Computed values

La2FeScO6 [P4/mmm], on the lattice of La2FeAlO6
functional: PBEsol
mean distance to the nearest neighbour: 2.016 Å
mean distance from the Sc site to its 6 nearest neighbours: 1.922 Å

PbSnCSe [R3m, No. 160], constrained to the PbSnCS lattice
functional: rev-vdW-DF2
mean distance to the nearest neighbour: 2.471 Å
mean distance from the Se site to its 4 nearest neighbours: 2.825 Å

Pb₂TiMoO₆ [Fm3̄m, No. 225], constrained to the Ba₂TiMoO₆ lattice
functional: PBE
mean distance to the nearest neighbour: 2.188 Å
mean distance from the Pb site to its 12 nearest neighbours: 2.863 Å

SnPtSe₄, sheet, constrained to the SnPtS₄ lattice
functional: PBE
mean distance to the nearest neighbour: 2.541 Å
height between the outermost atoms: 3.164 Å
mean distance from the Se site to its 3 nearest neighbours: 2.595 Å

Gd₂AuSn₄ [P4̄m2, No. 115], +2.4% strain along [100], no Poisson relaxation
functional: PBEsol
mean distance to the nearest neighbour: 2.968 Å
shortest distance from Gd to its first shell of neighbours: 2.985 Å
longest distance from Gd to its first shell of neighbours: 3.676 Å

LaTaN₂F₂ [Cmc2₁, No. 36], applied [001]–[010] shear of +3.38%
functional: PBE
mean distance to the nearest neighbour: 2.094 Å
shortest distance from La to its first shell of neighbours: 2.505 Å
longest distance from La to its first shell of neighbours: 2.700 Å

Mo₂SSe₃, sheet, isotropic in-plane strain of +0.75%
functional: r2SCAN
mean distance to the nearest neighbour: 2.474 Å
height between the outermost atoms: 3.348 Å
shortest distance from Mo to its first shell of neighbours: 2.409 Å
longest distance from Mo to its first shell of neighbours: 2.547 Å

Mo₃SnS₄Se₄ [Pmm2, No. 25], (010) in-plane biaxial strain of -2.25%, no out-of-plane cell relaxation
functional: PBE+D3(BJ)
mean distance to the nearest neighbour: 2.461 Å
shortest distance from Se to its first shell of neighbours: 2.518 Å
longest distance from Se to its first shell of neighbours: 2.697 Å

MnP-type PtSi, +1.6% strain along [001], no Poisson relaxation
functional: PBE
mean distance to the nearest neighbour: 2.442 Å
shortest distance from Si to its first shell of neighbours: 2.442 Å
longest distance from Si to its first shell of neighbours: 2.900 Å

AlGa₃O₆ [R3, No. 146], (0001) in-plane biaxial strain of +2%, no out-of-plane cell relaxation
functional: PBE
mean distance to the nearest neighbour: 1.955 Å
shortest distance from Al to its first shell of neighbours: 1.927 Å
longest distance from Al to its first shell of neighbours: 2.010 Å

SrPbTi₂O₆ [Fm3̄m, No. 225], constrained to the SrCaTi₂O₆ lattice
functional: PBEsol
mean distance to the nearest neighbour: 2.094 Å
mean distance from the Pb site to its 12 nearest neighbours: 2.735 Å

tsumoite (BiTe), (0001) in-plane biaxial strain of -1.5%, no out-of-plane cell relaxation
functional: PBE+D3(BJ)
mean distance to the nearest neighbour: 3.078 Å
shortest distance from Te to its first shell of neighbours: 3.051 Å
longest distance from Te to its first shell of neighbours: 3.218 Å

Li₂GaAlO₄ [Pc, No. 7], (001) in-plane biaxial strain of +3%, no out-of-plane cell relaxation
functional: PBEsol
mean distance to the nearest neighbour: 1.866 Å
shortest distance from O to its first shell of neighbours: 1.784 Å
longest distance from O to its first shell of neighbours: 2.112 Å

Ta₂PbS₆, sheet
functional: PBEsol
mean distance to the nearest neighbour: 2.507 Å
height between the outermost atoms: 3.913 Å
lattice constant a: 3.215 Å
lattice constant b: 20.49 Å
mean distance from the Pb site to its 4 nearest neighbours: 2.871 Å

2H-PbI₂, (0001) in-plane biaxial strain of -3.6%, no out-of-plane cell relaxation
functional: PBE+D3(BJ)
mean distance to the nearest neighbour: 3.205 Å
shortest distance from I to its first shell of neighbours: 3.205 Å
longest distance from I to its first shell of neighbours: 3.205 Å

Sc₆InN₇ [Immm, No. 71], applied [100]–[001] shear of +4.5%
functional: LDA
mean distance to the nearest neighbour: 2.169 Å
shortest distance from Sc to its first shell of neighbours: 2.142 Å
longest distance from Sc to its first shell of neighbours: 2.312 Å

ZnSe [P6₃mc, No. 186], constrained to the ZnS lattice
functional: PBE
mean distance to the nearest neighbour: 2.356 Å
mean distance from the Se site to its 4 nearest neighbours: 2.356 Å

CdS [P3m1, No. 156], (0001) in-plane biaxial strain of +3%, no out-of-plane cell relaxation
functional: r2SCAN
mean distance to the nearest neighbour: 2.588 Å
shortest distance from S to its first shell of neighbours: 2.586 Å
longest distance from S to its first shell of neighbours: 2.604 Å

W₂Mo₂Se₃Te₅ [P3m1, No. 156], applied [11̄00]–[0001] shear of +1.12%
functional: rev-vdW-DF2
mean distance to the nearest neighbour: 2.643 Å
shortest distance from Te to its first shell of neighbours: 2.720 Å
longest distance from Te to its first shell of neighbours: 2.733 Å

FeCoPtNi [Pmmm, No. 47], applied [010]–[100] shear of +4.5%
functional: PBEsol
mean distance to the nearest neighbour: 2.491 Å
shortest distance from Pt to its first shell of neighbours: 2.491 Å
longest distance from Pt to its first shell of neighbours: 2.605 Å

TiSeTe, sheet
functional: PBE
mean distance to the nearest neighbour: 2.629 Å
height between the outermost atoms: 3.283 Å
lattice constant a: 3.642 Å
mean distance from the Ti site to its 6 nearest neighbours: 2.673 Å

FeC₂N₂Se₂ [C2/m, No. 12], constrained to the FeC₂N₂S₂ lattice
functional: rev-vdW-DF2
remark: doubtful
mean distance to the nearest neighbour: 1.464 Å
mean distance from the Se site to its first shell of neighbours: 1.848 Å

In₃P₂Sb [Imm2, No. 44], applied [010]–[100] shear of +6.75%
functional: PBEsol
mean distance to the nearest neighbour: 2.589 Å
shortest distance from P to its first shell of neighbours: 2.551 Å
longest distance from P to its first shell of neighbours: 2.583 Å

Li₂TaNbO₆ [R3̄, No. 148], (101̄0) in-plane biaxial strain of +2%, no out-of-plane cell relaxation
functional: PBE
mean distance to the nearest neighbour: 2.017 Å
shortest distance from O to its first shell of neighbours: 1.999 Å
longest distance from O to its first shell of neighbours: 2.090 Å